With HSE06, we obtain for K3Ge2Nb3O13 (space group P-62m, #189) a calculated least direct gap of 3.96 eV and a calculated band gap with spin-orbit coupling of 3.96 eV.
With HSE06, we obtain for C14H18N2O5 (space group P-1, #2) a calculated least direct gap of 3.90 eV and a calculated band gap with spin-orbit coupling of 3.86 eV.
With HSE06, we obtain for hexagonal La2O2S (space group P-3m1, #164) a calculated least direct gap of 4.42 eV and a calculated band gap with spin-orbit coupling of 4.07 eV.
Calculations on SrBi2F8 (strontium bismuth fluoride) (space group C2/m, #12) with HSE06 yield a calculated least direct gap of 5.95 eV, a calculated band gap with spin-orbit coupling of 5.12 eV and a calculated least direct gap with spin-orbit coupling of 5.13 eV.
With HSE06, we obtain for ordered Mg0.75Cd0.25Br2 (space group R-3m, #166) a calculated least direct gap of 4.50 eV and a calculated band gap with spin-orbit coupling of 4.41 eV.
With HSE06, we obtain for Rb2PdICl3 (space group Amm2) a calculated least direct gap of 2.17 eV, a calculated band gap with spin-orbit coupling of 2.06 eV and a calculated least direct gap with spin-orbit coupling of 2.10 eV.
With HSE06, we obtain for Cd2PCl2 (space group P21/c, #14) a calculated least direct gap of 2.41 eV and a calculated band gap with spin-orbit coupling of 2.33 eV.
Calculations on AgTaP2O6(P2O7) (space group P212121, #19) with HSE06 yield a calculated least direct gap of 3.69 eV, a calculated band gap with spin-orbit coupling of 3.53 eV and a calculated least direct gap with spin-orbit coupling of 3.53 eV.
With HSE06, we obtain for Na3FeH7 (sodium iron hydride) (space group P42/mnm, #136) a calculated least direct gap of 3.88 eV and a calculated band gap with spin-orbit coupling of 3.88 eV.
Calculations on Na2ScCrF8 (sodium scandium chromium fluoride) (space group Cmmm, #65) with HSE06 yield a calculated least direct gap of 5.42 eV.
Calculations on Zn2MnTeO6 (space group C2/c) with HSE06 yield a calculated least direct gap of 2.02 eV and a calculated band gap with spin-orbit coupling of 1.88 eV.
Calculations on C8H10O4 (space group P-1, #2) with r²SCAN+rVV10 yield a calculated least direct gap of 4.38 eV.